{"compound": "intermetallic Pd2CuSn4", "space_group": "R-3m, rhombohedral", "system": "(10-11) slab, 11.0 Å thin film", "method": "HSEsol", "remark": "doubtful: it includes the strain energy of another functional's geometry", "surface energy [J/m²]": 0.81}
{"compound": "intermetallic Ti2CoCu", "space_group": "P4mm, tetragonal", "system": "(110) slab, 6.4 Å thin film", "method": "DFT-PBEsol", "surface energy [J/m²]": 1.98}
{"compound": "K2CdO2", "space_group": "Pbcn", "system": "(010) surface, 9.2 Å film", "method": "DFT-PBEsol", "surface energy [J/m²]": 0.57}
{"compound": "BaSr2RhO5", "space_group": "Immm", "system": "(100) surface, 3.8 Å film", "method": "SevenNet-0 (machine-learned potential)", "surface energy [J/m²]": 0.58}
{"compound": "intermetallic Ta5W4Cu", "space_group": "P4/mmm, tetragonal", "system": "(110) slab, 4.5 Å thin film", "method": "DFT (LDA)", "remark": "doubtful: it includes the strain energy of another functional's geometry", "surface energy [J/m²]": 3.22}
{"compound": "intermetallic MnNi2", "space_group": "I41/amd, tetragonal", "system": "(101) slab, 10.4 Å thin film", "method": "DFT-PBEsol", "surface energy [J/m²]": 2.63}
{"compound": "Cr4GeC2As", "space_group": "P-6m2", "system": "(11-20) surface, 4.4 Å film", "method": "PET-OMat-S (machine-learned potential)", "surface energy [J/m²]": 1.98}
{"compound": "intermetallic Ir2Rh", "space_group": "I4/mmm, tetragonal", "system": "(101) slab, 10.5 Å thin film", "method": "SevenNet-0 (machine-learned potential)", "surface energy [J/m²]": 2.33}
{"compound": "Ag6Cu", "space_group": "R-3", "system": "(11-20) surface, 11.2 Å film", "method": "MACE-MPA-0 (machine-learned potential)", "surface energy [J/m²]": 0.88}
{"compound": "scandium copper silicide ScCu2Si", "space_group": "Cmcm, orthorhombic", "system": "(001) slab, 12.6 Å thin film", "method": "DFT-r2SCAN", "surface energy [J/m²]": 1.81}
{"compound": "Hf2TiSiC4", "space_group": "P3m1, trigonal", "system": "(11-20) slab, 5.1 Å thin film", "method": "HISS", "remark": "doubtful: it includes the strain energy of another functional's geometry", "surface energy [J/m²]": 1.91}
{"compound": "CaRu2CP", "space_group": "Cmcm, orthorhombic", "system": "(100) slab, 7.5 Å thin film", "method": "DFT-PBEsol", "surface energy [J/m²]": 1.87}
{"compound": "HfPt2Au", "space_group": "P4/mmm", "system": "(110) surface, 12.2 Å film", "method": "DFT-r2SCAN", "surface energy [J/m²]": 1.40}
{"compound": "Sc3Se2S2", "space_group": "C2/m, monoclinic", "system": "(001) slab, 12.8 Å thin film", "method": "DFT-r2SCAN", "surface energy [J/m²]": 0.48}
{"compound": "terbium nickel antimonide TbNiSb2", "space_group": "P4/nmm, tetragonal", "system": "(100) slab, 4.3 Å thin film", "method": "DFT-PBEsol", "surface energy [J/m²]": 0.97}
{"compound": "palladium sulfide Pd3S2", "space_group": "R32, rhombohedral", "system": "(0001) slab, 10.3 Å thin film", "method": "DFT-HSE06", "remark": "doubtful: it includes the strain energy of another functional's geometry", "surface energy [J/m²]": 0.60}